{"compound": "triclinic O6PdV2", "space_group": "P-1", "system": "temperature: 300", "method": "Boltzmann equation in r²SCAN+U", "mean lattice thermal conductivity at 300 K by the Boltzmann equation in r2SCAN+U [W/(m K)]": 5.68, "lattice thermal conductivity in r2SCAN+U at 300 K in the worst direction [W/(m K)]": 3.25, "ratio of the lattice thermal conductivity in r2SCAN+U at 300 K in the best direction to that in the worst": 2.25, "mean width of the phonons, as a share of their frequency, in r2SCAN+U at 300 K [%]": 2.5, "share of the lattice thermal conductivity that is tunnelling between modes at 300 K by the Boltzmann equation in r2SCAN+U [%]": 5.83}
{"compound": "Ga2VO4", "space_group": "P4122", "system": "temperature: 300, grain: 50", "method": "Boltzmann equation in r²SCAN+U", "remark": "without scattering by spins", "mean lattice thermal conductivity at 300 K by the Boltzmann equation in r2SCAN+U [W/(m K)]": 26.78, "lattice thermal conductivity in its worst direction at 300 K by the Boltzmann equation in r2SCAN+U [W/(m K)]": 26.57, "ratio of the best direction's lattice thermal conductivity to the worst's at 300 K by the Boltzmann equation in r2SCAN+U": 1.02, "mean lattice thermal conductivity in r2SCAN+U at 300 K in grains of 50 nm [W/(m K)]": 7.9}
{"compound": "hübnerite (manganese tungsten oxide)", "system": "temperature: 300", "method": "Boltzmann equation in r²SCAN+U", "remark": "without scattering by spins", "mean lattice thermal conductivity at 300 K by the Boltzmann equation in r2SCAN+U [W/(m K)]": 5.43, "lattice thermal conductivity in r2SCAN+U at 300 K in the worst direction [W/(m K)]": 3.60, "ratio of the lattice thermal conductivity in r2SCAN+U at 300 K in the best direction to that in the worst": 2.13}
{"compound": "monoclinic Al2O5V", "space_group": "C2/c", "system": "temperature: 300, grain: 50", "method": "Boltzmann equation in r²SCAN+U", "remark": "without scattering by spins", "mean lattice thermal conductivity at 300 K by the Boltzmann equation in r2SCAN+U [W/(m K)]": 14.30, "lattice thermal conductivity in its worst direction at 300 K by the Boltzmann equation in r2SCAN+U [W/(m K)]": 13.28, "ratio of the best direction's lattice thermal conductivity to the worst's at 300 K by the Boltzmann equation in r2SCAN+U": 1.19, "mean lattice thermal conductivity in r2SCAN+U at 300 K in grains of 50 nm [W/(m K)]": 7.5}
{"compound": "orthorhombic MnO4V", "space_group": "Cmcm", "system": "temperature: 300, grain: 50", "method": "Boltzmann equation in r²SCAN+U+rVV10", "remark": "without scattering by spins", "mean lattice thermal conductivity at 300 K by the Boltzmann equation in r2SCAN+U [W/(m K)]": 6.77, "lattice thermal conductivity in its worst direction at 300 K by the Boltzmann equation in r2SCAN+U [W/(m K)]": 5.44, "ratio of the best direction's lattice thermal conductivity to the worst's at 300 K by the Boltzmann equation in r2SCAN+U": 1.37, "mean lattice thermal conductivity in r2SCAN+U with dispersion forces at 300 K in grains of 50 nm [W/(m K)]": 4.5}
{"compound": "BaNiO3", "space_group": "P63cm", "system": "temperature: 300", "method": "Boltzmann equation in r²SCAN+U", "mean lattice thermal conductivity at 300 K by the Boltzmann equation in r2SCAN+U [W/(m K)]": 14.53, "lattice thermal conductivity in its worst direction at 300 K by the Boltzmann equation in r2SCAN+U [W/(m K)]": 2.68, "ratio of the best direction's lattice thermal conductivity to the worst's at 300 K by the Boltzmann equation in r2SCAN+U": 14.25, "mean width of the phonons, as a share of their frequency, at 300 K by the Boltzmann equation in r2SCAN+U [%]": 1.43, "share of the lattice thermal conductivity that is tunnelling between modes at 300 K by the Boltzmann equation in r2SCAN+U [%]": 5.33}
{"compound": "trigonal AsNiO3", "space_group": "P-31m", "system": "temperature: 300, grain: 50", "method": "Boltzmann equation in r²SCAN+U", "remark": "without scattering by spins", "mean lattice thermal conductivity at 300 K by the Boltzmann equation in r2SCAN+U [W/(m K)]": 19.05, "lattice thermal conductivity in its worst direction at 300 K by the Boltzmann equation in r2SCAN+U [W/(m K)]": 14.74, "ratio of the best direction's lattice thermal conductivity to the worst's at 300 K by the Boltzmann equation in r2SCAN+U": 1.44, "mean lattice thermal conductivity in r2SCAN+U at 300 K in grains of 50 nm [W/(m K)]": 7.6}
{"compound": "monoclinic Bi2MgMnO6", "space_group": "P21/c", "system": "temperature: 300, grain: 50", "method": "Boltzmann equation in r²SCAN+U", "remark": "without scattering by spins", "mean lattice thermal conductivity at 300 K by the Boltzmann equation in r2SCAN+U [W/(m K)]": 1.65, "lattice thermal conductivity in its worst direction at 300 K by the Boltzmann equation in r2SCAN+U [W/(m K)]": 1.45, "ratio of the best direction's lattice thermal conductivity to the worst's at 300 K by the Boltzmann equation in r2SCAN+U": 1.29, "mean lattice thermal conductivity in r2SCAN+U at 300 K in grains of 50 nm [W/(m K)]": 1.3}
{"compound": "trigonal Bi2NiO6", "space_group": "P312", "system": "temperature: 300, grain: 20", "method": "Boltzmann equation in r²SCAN+U", "mean lattice thermal conductivity at 300 K by the Boltzmann equation in r2SCAN+U [W/(m K)]": 4.25, "lattice thermal conductivity in its worst direction at 300 K by the Boltzmann equation in r2SCAN+U [W/(m K)]": 3.89, "ratio of the best direction's lattice thermal conductivity to the worst's at 300 K by the Boltzmann equation in r2SCAN+U": 1.27, "mean width of the phonons, as a share of their frequency, at 300 K by the Boltzmann equation in r2SCAN+U [%]": 1.34, "share of the lattice thermal conductivity that is tunnelling between modes at 300 K by the Boltzmann equation in r2SCAN+U [%]": 4.45, "mean lattice thermal conductivity in r2SCAN+U at 300 K in grains of 20 nm [W/(m K)]": 2.29}
{"compound": "Gd3CuO6", "space_group": "P-1", "system": "temperature: 300, grain: 20", "method": "Boltzmann equation in r²SCAN+U", "remark": "without scattering by spins", "mean lattice thermal conductivity at 300 K by the Boltzmann equation in r2SCAN+U [W/(m K)]": 3.63, "lattice thermal conductivity in its worst direction at 300 K by the Boltzmann equation in r2SCAN+U [W/(m K)]": 3.13, "ratio of the best direction's lattice thermal conductivity to the worst's at 300 K by the Boltzmann equation in r2SCAN+U": 1.31, "mean lattice thermal conductivity in r2SCAN+U at 300 K in grains of 20 nm [W/(m K)]": 2.01}